DFT-PBEsol gives S on an interstitial site at the 90° (edge) 1/2⟨110⟩ dislocation in Ag (space group Fm-3m) (slip vector 1/2⟨110⟩ on (111), line sense along ⟨112⟩, one defect per 9.9 Å of dislocation length) a S nearest-neighbour distance at the dislocation core of 2.37 Å, a Loewdin partial charge of the sulfur atom at the dislocation core of -0.72 e, a core-centre distance of the minimum-energy site of 4.8 Å and an excess Voronoi volume of its most stable site in the clean dislocation core of 4.3 %.